Simulation summary

* amorphous form of InGaZnO₄, Ga atom (bonded to 4 O at 1.80 to 1.92 Å), pristine structure from quench run 1: DFT (r2SCAN) (remark: such values missed their lab check; a learned potential made the glass) ⁷¹Ga quadrupolar coupling constant C_Q 12.8 MHz, asymmetry ηQ of the quadrupole coupling tensor 0.60